First-principles data

Calculations on the CrOBr2⁺ + O + 2e⁻ channel in electron ionization of gaseous CrO2Br2 with CCSD(T)//ωB97X-D3(BJ) (remark: not checked against measurements; some of this molecule's thresholds have a large triples correction) yield a 0 K thermochemical limit for the reaction of 14.65 eV.
Calculations on Si–O bond scission in Si(CH3)2F-OSiH3, a molecular model of low-k organosilicate glass, via acidic hydrolysis with H3O⁺ in water (extra explicit waters: 3, etchant: 1 M, mechanism: associative) with ωB97M-V/C-PCM//B3LYP-D4 (remark: this method missed its lab check; probably too high, as the hydronium must stay beside the bond) yield a Gibbs free energy of the reactant complex relative to the separated reactants at 25 °C of 40.9 kJ mol⁻¹, a Gibbs free energy of the first transition state (Si-O bond formation and 2 H transfers) relative to the separated reactants at 25 °C of 95.5 kJ mol⁻¹ and a Gibbs free energy of the product complex relative to the separated reactants at 25 °C of 59.9 kJ mol⁻¹.
With transition-state theory on rev-vdW-DF2//r2SCAN+rVV10, we obtain for (ethylcyclopentadienyl)(pyrrolyl)ruthenium adsorbed on a full inhibitor layer of acetylacetone (enol) (bound by Hacac → C5H7O2* + ½ H2; 2.5 per nm²), less one molecule per cell, on bare Ru(0001) (1.57 nm² cell, gas at 10 Pa) (remark: not checked against measurements; with estimated vibrations) a log10 θ_mol,eq (fractional, non-reactive) at 250 °C of -2.7.
With r2SCAN+rVV10, we obtain for one Ar atom in amorphous Si2N2O (at one cell's bottleneck, in a ring of 6 Si, 5 N and 1 O atoms, centred 1.82 Å from the nearest atom of the undisturbed glass, closest contact Ar to N 2.39 Å) (remark: a learned potential made the glass) a hopping distance for the barrier crossing of 5.5 Å, a maximum net host-atom displacement Δr_max for the jump of 0.6 Å, an E_TS − E(shallower site) for that single hop at coarser settings of 1.33 eV and a barrier height of that single hop above the lower of its two minima, at coarser numerical settings of 3.75 eV.
Calculations on the etch step (*Ge)2Ge(OH)2 + H2O(g) → (*Ge)Ge(OH)3 + *GeH (H2O breaking the Ge-Ge back bond; once the site has reacted with 1 H2O) on Si0.5Ge0.5(100)-(2×1), with one H on each dimer atom (1.22 nm² cell) with HSE06-D3(BJ)//r2SCAN+rVV10 (remark: not checked against measurements; one random arrangement of the alloy) yield an adsorption energy before reaction (negative if bound) of -0.47 eV and an E(product) − E(separated reactants) of 0.30 eV.
Calculations on the aqueous equilibrium [Ru(C3H4N2)(H2O)5]²⁺ ⇌ [Ru(C3H4N2)(OH)(H2O)4]⁺ + H⁺ (ligand, in any protonation state: imidazole) with PBE0-D3(BJ)/SMD//B3LYP-D4 with no outer waters and a literature proton hydration energy (remark: the same calculation in ωB97M-V/SMD missed its lab check; the method's mean absolute error on like measurements is 4.1 log units) yield a pKa (25 °C) of 11.1.
Calculations on I in place of one Mo atom 0.6 Å below the Si-terminated Mo3Si(110) surface (I relaxes off the site) with r2SCAN+rVV10 on rescaled rev-vdW-DF2 geometries (remark: the same calculation in rev-vdW-DF2 missed its lab check on pure metals; metastable, as the impurity lies lower away from the site) yield a substitution energy ΔE_sub (I source: HI gas minus 0.5 H2, Mo sink: solid Mo) of 1.04 eV and a segregation energy relative to the equivalent site 4.1 Å below the surface (negative if this site is favored) of -4.57 eV.
Calculations on bis(cyclopentadienyl)dimethylhafnium adsorbed on a full inhibitor layer of bis(dimethylamino)dimethylsilane (bound by SiMe2(NMe2)2 + H* → SiC4H12N* + C2H7N; 2.1 per nm²), less one molecule per cell, on OH-terminated amorphous SiO2 (4.1 OH nm⁻²) (simulation cell cross-section 1.45 nm²) with transition-state theory on optB88-vdW//r2SCAN+rVV10 (remark: not checked against measurements; one patch of a glass that a learned potential made; the reference layer relaxed to a lower form; the slab has a lower form; with estimated vibrations) yield an Arrhenius activation energy of molecular desorption at 250 °C of 0.99 eV, a log10 of the molecular desorption rate constant in s⁻¹ at 150 °C of 6.0, a log10 of the molecular desorption rate constant in s⁻¹ at 250 °C of 8.3 and a log10 of the molecular desorption rate constant in s⁻¹ at 350 °C of 9.8.
Calculations on Se incorporated on the O sublattice in bixbyite In2O3 (most stable configuration of each charge state) with DFT-r2SCAN (remark: not checked against measurements) yield a charge-state +2 relaxation volume, Fermi level pinned to the valence band edge of 18.5 Å³, a relaxation volume in charge state +2 with the Fermi level at the conduction band minimum of 29.3 Å³, a lowest (most negative or least positive) strain derivative of the formation energy among defect orientations, (001) biaxial tension, charge state +2, Fermi level at the valence band maximum of -279 meV/%, a maximum dE_f/dε over defect orientations for biaxial tensile strain in the (001) plane, q = +2, E_F at the VBM of -47 meV/%, a strain derivative of the defect formation energy for uniaxial stress along [110] (tensile strain positive), charge state +2, E_F at the VBM, minimum over defect orientations of -116 meV/% and a max. dE_f/dε over orientations (uniaxial stress ∥ [110], tensile ε > 0, q = +2, E_F = E_VBM) of 12 meV/%.
Calculations on gaseous AlCl(OCH2CF3) (name: chloro(2,2,2-trifluoroethoxo)aluminium) with ωB97M-V//ωB97X-D3(BJ) (remark: not checked against measurements) yield an AIE (cation rearranges) of 6.51 eV.
With r2SCAN+rVV10, we obtain for the reaction H(surface) + 1/2 F2(g) → F(surface) + 1/2 H2(g) on F-exchanged Si(100)-(2×1):H (one H per dimer atom) with 0.8 H per nm² converted to F (1.18 nm^2 surface supercell) (remark: this method missed its lab check on metals) an average reaction energy from zero to this coverage of -3.84 eV.
Calculations on a Ti atom (bonded to 5 N at 1.93 to 2.15 Å; 2.2 Å from the defect's centre; 0.3 Å into the electrode from the electrode's outer plane) at an O vacancy (1.9 Å into the amorphous Al2O3 from the electrode's outer plane) in a stack of amorphous Al2O3 between TiN(001) electrodes with 5.2 more O per nm² with r2SCAN ΔSCF (remark: atoms' shifts narrowly missed their lab check; one small model of the interface; the stack has a lower, rebuilt form) yield a Ti 2p chemical shift relative to the same atom in the absence of the defect of -0.57 eV.